We ran rVV10 on a freestanding sheet of ordered GeS₀.₅Te₀.₅ (#26) (1-layer) and found that its ionization potential is 4.60 eV. When the (11-20) ordered Mg₀.₅Cd₀.₅S surface (#160) (8.1 Å slab) is calculated with r²SCAN+D3(BJ)-ATM, the ionization potential is 6.41 eV. When the (001) As3 Ba1 surface (#14) (8.5 Å slab) is calculated with r²SCAN, the ionization potential is 3.82 eV. When a (11-20) thin film of In2 O6 Sn1 Sr1 (slab thickness of about 11 Å, indexed in the ordered cell, O atoms nearest the surface replaced with S) is calculated with GGA-PBEsol, the ionization potential is 6.45 eV. When the (11-20) surface of SrAgBi (P63mc) (7.3 Å film) is calculated with HISS, the ionization potential is 4.11 eV. When the (001) surface of Ba4PbAt4 (C2/m) (10.6 Å film) is calculated with GGA-PBEsol, the ionization potential is 3.23 eV. When a (101) thin film of Ca1 Cl2 (≈14 Å thick, Cl → I substitution at the outermost Cl sites) is calculated with optB88-vdW, the ionization potential is 6.47 eV. We ran HSE on the (11-20) surface of YScCu2O4 (P-3m1) (6.7 Å film) and found that its ionization potential is 4.95 eV. When the (001) Au2 P1 Rb1 Se4 surface (#23) (13.1 Å slab) is calculated with HISS, the ionization potential is 6.12 eV. We ran HISS on the (010) surface of AgGaTe2 (P21/c) (4.1 Å film) and found that its ionization potential is 6.19 eV. We ran rVV10 on a freestanding sheet of Se2 Si1 (#115) (3-layer-thick film) and found that its ionization potential is 4.90 eV. We ran HSE on a freestanding sheet of Ge2 H3 Si10 (H → Cl in the outermost H layer) and found that its ionization potential is 6.15 eV. When the (100) surface of KBiO2 (C2/c) (6.4 Å film) is calculated with HSE, the ionization potential is 5.56 eV. When a freestanding sheet of ordered Sn₀.₅Ge₀.₅Se₂ (#11) (1-layer) is calculated with HSE06+D3, the ionization potential is 6.31 eV. When the (100) surface of CuCd2InS4 (I-42m) (14.1 Å film) is calculated with HSE, the ionization potential is 5.63 eV. We ran GGA-PBEsol on the (001) surface of Pb2O3 (Pnma) (5.9 Å film) and found that its ionization potential is 5.39 eV. We ran HSE on a freestanding sheet of Mo1 S2 Te2 W1 (#6) (1-layer) and found that its ionization potential is 5.34 eV. When a (010) thin film of Ba3 Bi4 In2 (thickness ≈ 7 Å, indices referred to the ordered cell) is calculated with r²SCAN, the ionization potential is 3.40 eV. We ran GGA-PBEsol on a freestanding sheet of Ge1 Te4 Ti1 and found that its ionization potential is 4.44 eV. When the (10-10) Cd2 Pb4 Se5 Te1 surface (#164) (11.0 Å slab) is calculated with LAK, the ionization potential is 5.30 eV. We ran TASK on the (010) surface of MgTe2 (Pnnm) (17.6 Å film) and found that its ionization potential is 4.96 eV. We ran SG4 on the (100) surface of Cs2CuBrCl6 (I4/mmm) (15.0 Å film) and found that its ionization potential is 6.49 eV. When the (10-10) hexagonal CdSe surface (7.5 Å slab) is calculated with r²SCAN+D4, the ionization potential is 5.96 eV. Experimentally, CdSe (P63mc) has an ionisation energy of 6.65 eV. We ran r²SCAN on the (100) In1 N3 Sc2 surface (#129) (6.4 Å slab) and found that its ionization potential is 3.62 eV. When a (010) thin film of Au1 Se3 Sr1 Y1 (slab thickness of about 8 Å, indexed in the ordered cell, Se atoms nearest the surface replaced with S) is calculated with GGA-PBEsol, the ionization potential is 5.54 eV. We ran GGA-PBEsol on the (100) ordered In₀.₅Al₀.₅N surface (#33) (8.6 Å slab) and found that its ionization potential is 5.38 eV. When the (110) Cs2 F6 Ga1 Rb1 surface (#225) (12.9 Å slab) is calculated with r²SCAN, the ionization potential is 7.28 eV. We ran GGA-PBEsol on the (100) surface of Ca4FeO5 (I4/m) (3.7 Å film) and found that its ionization potential is 2.83 eV. We ran HSE03 on the (001) Gd1 Nb1 O4 surface (#13) (10.6 Å slab) and found that its ionization potential is 8.00 eV. When a sheet of SiSe (Cmc21) (2 layers) is calculated with vdW-DF-cx, the ionization potential is 5.03 eV. We ran BEEF-vdW on a neutral P vacancy (site 4 of 5) in a sheet of AsP5 (30-atom cell) (remark: doubtful) and found that its ionization potential is 5.54 eV. We ran HISS on a (11-20) film of MgTi3O6 (about 8 Å thick (on the ordered crystal's own axes), with Se for the outermost O) and found that its ionization potential is 5.87 eV.